Calculations on C_Mg in MgAl2O4 spinel with G0W0 from r²SCAN + r²SCAN relaxation energies (remark: the host's gap may be too narrow; not converged with the cell's size; not checked against measurements) yield a transition level above valence band (+2/0) of 5.33 eV and a transition level above valence band (0/-1) of 6.14 eV.
With r²SCAN+rVV10, we obtain for Ga on Ge's site in free-standing monolayer GeS (puckered) (remark: such values missed their lab check) a transition level above valence band (+1/0) of 0.39 eV, a transition level below conduction band (+1/0) of 1.59 eV, a transition level relative to the vacuum level (+1/0) of -4.95 eV, a transition level above valence band (0/-1) of 1.21 eV, a transition level below conduction band (0/-1) of 0.77 eV and a transition level relative to the vacuum level (0/-1) of -4.13 eV.